Q: What does DFT-r2SCAN give for Fe2Co (Fmmm)?
A: The net magnetization is 2.4 μ_B/atom.

Q: What does DFT-r2SCAN give for a (001) slab of CrNb4N5 (No. 139) (11.0 Å film) (remark: not the ground state)?
A: The net magnetization is 0.3 μ_B/atom.

Q: What does rSCAN give for VLi6Br7Cl (No. 107)?
A: The net magnetization is 0.2 μ_B/atom.

Q: What does DFT-PBE give for a (001) slab of CoRhFe2 (No. 63) (4.1 Å film)?
A: The net magnetization is 2.2 μ_B/atom.

Q: What does WC give for a thin film exposing the (001) face of elemental iron (about 7 Å thick)?
A: The net magnetization is 2.6 μ_B/atom.

Task: estimate the DFT-PBE result for the (10-10) surface of MnPdGe (P-62m) (16.0 Å film).
Answer: net magnetization 1.1 μ_B/atom

Task: estimate the DFT-PBEsol result for a (10-10) slab of CoMnS2 (No. 164) (8.5 Å film).
Answer: net magnetization 0.5 μ_B/atom

Task: estimate the PBE+D3(BJ) result for tolbachite (CuCl2) (C2/m).
Answer: net magnetization 0.3 μ_B/atom

Task: estimate the RPBE result for cobalt metal (No. 225).
Answer: net magnetization 1.7 μ_B/atom
In the lab, Co (Fm-3m) shows a saturation moment per atom of 1.7 μB (fcc, approximate value).

Task: estimate the DFT (LDA) result for a nanosheet of 2H-vanadium(IV) sulfide (No. 194) (5 layers).
Answer: net magnetization 0.2 μ_B/atom

Q: What does DFT (LDA) give for a (100) slab of NiCoHfSi2 (No. 119) (5.5 Å film)?
A: The net magnetization is 0.0 μ_B/atom.

Q: What does DFT (LDA) give for PdCoNi (P3m1)?
A: The net magnetization is 0.9 μ_B/atom.

Q: What does DFT-PBEsol give for MnZn (Pm-3m)?
A: The net magnetization is 1.4 μ_B/atom.

Q: What does DFT-PBEsol give for a thin film exposing the (100) face of vanadium(IV) oxide (about 9 Å thick, with Se for the outermost O)?
A: The net magnetization is 0.3 μ_B/atom.

Task: estimate the DFT (LDA) result for a sheet of SnCrTe3.
Answer: net magnetization 0.6 μ_B/atom

Q: What does r²SCAN+rVV10 give for a (10-10) slab of FeRbCl3 (No. 194) (12.2 Å film)?
A: The net magnetization is 0.8 μ_B/atom.

Q: What does DFT-PBEsol give for NiCeAs (No. 194)?
A: The net magnetization is 0.3 μ_B/atom.

Q: What does DFT-r2SCAN give for a (11-20) slab of copper chromium diselenide (No. 160) (3.6 Å film)?
A: The net magnetization is 0.8 μ_B/atom.

Q: What does DFT-PBEsol give for a (110) slab of NiCs2O2 (No. 139) (9.2 Å film) (remark: doubtful)?
A: The net magnetization is 0.4 μ_B/atom.

Task: estimate the DFT-r2SCAN result for AuCo (No. 123).
Answer: net magnetization 1.0 μ_B/atom

Task: estimate the DFT (LDA) result for the (11-20) surface of TiCrSe2 (P-3m1) (7.1 Å film).
Answer: net magnetization 1.0 μ_B/atom

Task: estimate the DFT (LDA) result for a (10-10) slab of NiAs-type manganese monotelluride (14.6 Å film) (remark: not the ground state).
Answer: net magnetization 2.0 μ_B/atom

Task: estimate the DFT-PBE result for a (11-20) slab of Cr3Te2Se (No. 187) (3.8 Å film).
Answer: net magnetization 2.0 μ_B/atom

Task: estimate the LAK result for Nb3VO8 (Immm).
Answer: net magnetization 0.3 μ_B/atom

Q: What does PBE+U give for LiCrF4 (P2/m)?
A: The net magnetization is 0.5 μ_B/atom.

Task: estimate the DFT (LDA) result for Co3IrC (Pm-3m).
Answer: net magnetization 0.4 μ_B/atom

Q: What does HSE03 give for NbTiO4 (No. 119)?
A: The net magnetization is 0.2 μ_B/atom.

Q: What does DFT (LDA) give for NiPd (No. 12)?
A: The net magnetization is 0.5 μ_B/atom.

Task: estimate the DFT-PBEsol result for iron monoaluminide (No. 221).
Answer: net magnetization 0.4 μ_B/atom

Task: estimate the DFT-PBEsol result for NbNiO4 (No. 13).
Answer: net magnetization 0.2 μ_B/atom

Q: What does MS2 give for NiClI (No. 160)?
A: The net magnetization is 0.7 μ_B/atom.

Q: What does HSE03 give for AlCo4SiO8 (No. 216)?
A: The net magnetization is 0.9 μ_B/atom.